Computed values

Q: What does r2SCAN meta-GGA give for an O atom (neighbours Ga at 1.85 Å (which has 3 O), Ga at 1.86 Å (4 O), Zn at 1.97 Å (4 O); 3.17 Å from the defect) at an O vacancy (charge +1; the missing O was bonded to 1 Ga and 2 Zn; nearest metals Ga at 1.9 Å, Zn at 2.1 Å, Zn at 2.5 Å, Zn at 3.2 Å and Ga at 3.3 Å) in amorphous InGaZnO_x (In/Ga/Zn molar ratio 1/1/2) (remark: not checked against measurements; a learned potential made the glass; this form is never the stable one in HSE06)?
A: The oxygen-17 isotropic hyperfine coupling (HFC) is -45.4 MHz, the oxygen-17 principal hyperfine parameter A of smallest magnitude is -34.1 MHz, the principal value of A(¹⁷O) with the second-largest magnitude is -34.5 MHz and the principal ¹⁷O HFCC (largest in magnitude) is -67.6 MHz.

Q: What does r2SCAN+rVV10 give for one HCl molecule in amorphous carbon-doped silicon oxide (SiCOH) with a methyl/Si molar ratio of one third (represented by Si30C10O55H30) (most favorable site in one cell, center to nearest glass atom 2.93 Å before insertion, shortest contact after insertion 1.93 Å for H–O, no thermal motion) (remark: the glass is a bond-switching model)?
A: The maximum guest harmonic frequency in the frozen-host approximation is 2700 cm^-1, the harmonic vibrational frequency of the guest's 2nd highest mode with the glass atoms frozen is 460 cm^-1, the 3rd highest guest harmonic frequency in the frozen-host approximation is 400 cm^-1, the 4th largest harmonic wavenumber of the guest species with the host immobilized is 100 cm^-1, the 5th largest harmonic wavenumber of the guest species with the host immobilized is 70 cm^-1 and the 6th largest harmonic wavenumber of the guest species with the host immobilized is 50 cm^-1.

Q: What does rev-vdW-DF2//r2SCAN+rVV10 give for the reaction O-TaCl4* + GeH4 → O-TaHCl3* + GeH3Cl (ligand swap with a co-reactant; following O-H* + TaCl5 → O-TaCl4* + HCl; the grafted Ta is bonded to one O and one OH of the surface) on hydroxylated α-cristobalite SiO2(101) with 4.9 single silanols per nm² (1.63 nm² supercell) (remark: not checked against measurements)?
A: The energy of adsorption before reaction, with negative values for bound states is -0.25 eV, the E_rxn (separated products vs. separated reactants) is 0.89 eV, the E(separated products, best site found) − E(separated reactants) is 0.72 eV, the energy change from separated reactants to products still adsorbed on the surface is 0.50 eV and the energy of desorption of the gaseous product is 0.38 eV.

Task: estimate the PBE0-D3(BJ) result for the gas-phase reaction Mo(NtBu)2Et2 → Mo(NtBu)2Et + Et.
Answer: r(Mo-C), leaving ligand, reactant geometry 2.124 Å, overall Wiberg-Mayer bond order between the leaving ligand and the rest of the complex 0.80, relaxed force constant of the bond that breaks 201 N/m, net charge on the dissociating ligand in the undissociated reactant from Bader analysis -0.37 e and vertical bond dissociation energy, electronic energy only 316 kJ/mol

Task: estimate the PBEsol ΔSCF on r2SCAN+rVV10 geometries result for a C atom (bonded to O and W; C-O 1.14 Å, C-W 2.08 Å) of intact adsorbed W(CO)6 on pristine C54 TiSi2(001) (adsorption density 0.64 nm⁻²) (remark: its lab check passed, but had no case like this; the thin slab distorts; the surface is metastable, as it has a lower form; at best metastable, as a reacted form is lower).
Answer: EB(C 1s) (EF = 0, calibrated to one experimental line) 286.32 eV

Task: estimate the RPBE//rev-vdW-DF2 result for a (110)-oriented orthorhombic ScSi surface (Cmcm) (outer planes as cut: Si/Sc/Sc/Si at depths of 0.0/1.0/2.1/3.1 Å, axes: 4.0 × 9.9 × 3.7 Å) (remark: not checked against measurements).
Answer: work function Φ 4.65 eV

Task: estimate the ωB97M-V//ωB97X-D3(BJ) result for formation of the O⁺ fragment ion from gaseous AsOCl2⁺ by neutral loss of AsCl2 (remark: not checked against measurements).
Answer: fragmentation energy at 0 K 7.36 eV

Q: What does PBE0-D3(BJ)//ωB97X-D3(BJ) give for the gas-phase dissociative electron attachment e⁻ + POBr → PO + Br⁻ (remark: not checked against measurements)?
A: The thermodynamic energy threshold E_thr at 0 K is -0.10 eV.

Task: estimate the DFT (PBEsol) result for wurtzite-type GaN with magnesium substituted on 16.7% and zirconium on 16.7% of the cation sites ((0001) epitaxial film, 0% biaxial strain, alloy modeled by one Ga32Mg8Zr8N48 SQS) (remark: not checked against measurements).
Answer: ε⊥^S (static, E ⊥ c) 11.37 and clamped static relative permittivity along the c axis 14.30

Task: estimate the PBE0-D3(BJ)//ωB97X-D3(BJ) result for gaseous AlMe(nBu) (name: butyl(methyl)aluminium).
Answer: adiabatic IP 5.66 eV

Q: What does r2SCAN+rVV10 give for the band of the O-H stretch of hydrogen-bonded OH bonded to two Al (the 4th highest in wavenumber of 4 such; one mode per cell) at the reacting site before the step O-H* + O-MoF5* → (O)2MoF4* + HF (earlier: MoF6 binds at O-H and loses F as HF) on (0001)-oriented α-Al2O3 with a hydroxylated surface (15.3 bridging OH sites/nm²) (1.4 nm² surface cell) (remark: such values missed their lab check in r2SCAN+rVV10; rough for a hydrogen-bonded group)?
A: The anharmonicity-corrected wavenumber (Morse model) is 3387 cm^-1.

Q: What does PBE0-D3(BJ)//ωB97X-D3(BJ) give for the gas-phase ion-pair formation e⁻ + SnF3(NH2) → SnF2(NH2)⁺ + F⁻ + e⁻ (remark: not checked against measurements; a structure keeps a stray imaginary mode)?
A: The thermodynamic energy threshold E_thr at 0 K is 10.07 eV.

Q: What does HSE06 on r2SCAN geometries give for the (0001) Shockley partial with b = 1/3⟨1-100⟩ and 30° character in hexagonal SiC (P6_3mc) (4H polytype, Burgers vector 1/3⟨1-100⟩, line along ⟨11-20⟩, glide plane (0001), core structure: glide set, with its core atoms paired along the line, dipole array with cores 17 Å apart) (remark: this method missed its lab check; may be wrong, to judge by measurements)?
A: The topmost filled level over both cores, measured from the top of the bulk valence band, at a bulk gap of 3.14 eV is 0.46 eV and the energy of the lowest empty state with respect to the top of the bulk valence band, taken over both cores, at a bulk energy gap of 3.14 eV is 2.96 eV.

Q: What does r2SCAN ΔSCF on r2SCAN+rVV10 geometries give for a C atom (in C3H8N; bonded to 2 H, N and C) of the adsorbed product of the step Hf(NEtMe)4 → Hf(NEtMe)3* + NEtMe* on clean Si(100)-p(2×2) with buckled dimers (adsorption density 0.85 nm⁻²) (remark: its lab check passed, but had no case like this; the product may have lower forms)?
A: The binding energy Eb of the carbon 1s level with respect to the vacuum level of the surface without adsorbates (calibrated to one measured line) is 290.43 eV.

Q: What does CCSD(T)//ωB97X-D3(BJ) give for the splitting of a free CH2FCN molecule into neutral CHFCN and H fragments (parent molecule: fluoroacetonitrile) (remark: not checked against measurements)?
A: The ΔE_diss(0 K) is 3.95 eV.

Task: estimate the harmonic transition-state theory on r2SCAN+rVV10//rev-vdW-DF2 result for splitting of Al(CH3)2F* into co-products Al(CH3)F* and CH3* on the (111) face of molybdenum (remark: the same calculation in rev-vdW-DF2 missed its lab check on barriers; the saddle has no imaginary mode on a rigid slab).
Answer: log10 of the forward rate coefficient in s⁻¹ at 200 °C 7.5, log10 of the forward rate coefficient in s⁻¹ at 300 °C 8.3, log10 of the forward rate coefficient in s⁻¹ at 400 °C 8.9, log10 kb (s⁻¹ per site, unit coverages) at 300 °C 9.2 and log10 of the probability of reaction per surface impingement from the gas at 300 °C 0.0

Task: estimate the ωB97M-V//ωB97X-D3(BJ) result for the gas-phase dissociation TiFCl2⁺ → TiCl2 + F⁺ (remark: not checked against measurements).
Answer: fragmentation energy at 0 K 14.11 eV

Task: estimate the ωB97M-V//ωB97X-D3(BJ) result for gaseous C2F3⁺ (triplet, cation of: trifluorovinyl radical) (remark: a ground state's spin is unsure).
Answer: singlet energy relative to the triplet (without ZPE) 0.07 eV

Q: What does HSE06 hybrid DFT give for lithium at the gallium position in β-Ga2O3 (on Ga bonded to 6 O at 2.00 Å on average, magnetization 1 μB per cell at charge -1 and 0 μB per cell at charge -2, not the lowest-energy form at charge -1) (remark: such barriers missed their lab check, and real ones can be far lower)?
A: The electron capture barrier Eb (classical, CCD, initial charge state q = -1) is 0.41 eV and the Marcus barrier height for electron trapping at the defect with charge -1 is 0.79 eV.

Task: estimate the ωB97M-V without VV10//ωB97X-D3(BJ) result for gaseous PtCp(OH) (name: (cyclopentadienyl)(hydroxo)platinum) (remark: not checked against measurements).
Answer: isotropic static electronic polarizability 13.8 Å^3

Task: estimate the r2SCAN-D4/SMD//B3LYP-D4 with 12 explicit outer waters result for the aqueous half-reaction [WO2(OH)2(H2O)2] + H⁺ + e⁻ ⇌ [WO(OH)3(H2O)2] (remark: the method's mean absolute error on like measurements is 0.30 V).
Answer: E°_red (vs. SHE) -0.75 V

Q: What does r2SCAN meta-GGA give for Mn substituting for Al at the (110) antiphase boundary in cubic RhAl (Pm-3m) (fault vector 1/2[1-11], slid laterally off the ideal configuration)?
A: The Bader charge on Mn at the site closest to the fault plane is 0.78 e, the dNN(Mn), site closest to fault plane is 2.578 Å, the net atomic charge of Mn from Bader analysis, far from the fault is 0.84 e, the distance between Mn and its closest neighboring atom, far from the fault is 2.616 Å and the relaxation volume far from the fault is 1.5 Å^3.

Task: estimate the HSE06 on r2SCAN geometries result for an O atom (bonded to 2 In and 1 Ga; 3.42 Å from the defect) (the lower in coupling of 2 such) at interstitial H (charge +1; as a hydroxyl; nearest metals In at 2.5 Å, In at 2.7 Å, In at 2.7 Å, Ga at 2.8 Å and Ga at 2.9 Å) in amorphous indium-gallium oxide (3:1 In:Ga) (remark: such values missed their lab check; a learned potential made the glass; includes a lasting rearrangement of the glass).
Answer: electric quadrupole coupling constant C_Q of the O-17 nucleus 5.57 MHz

Q: What does HSE06 on r2SCAN geometries give for an O atom (bonded to 2 Ga and 1 Zn; 2.87 Å from the defect) at interstitial H (charge +1; as a hydroxyl; nearest metals Zn at 2.4 Å, In at 2.6 Å, Ga at 2.6 Å, In at 2.7 Å and In at 2.8 Å) in amorphous In-Ga-Zn oxide (In:Ga:Zn = 10:1:1) (remark: such values missed their lab check; a learned potential made the glass)?
A: The electric quadrupole coupling constant C_Q of the O-17 nucleus is 4.60 MHz.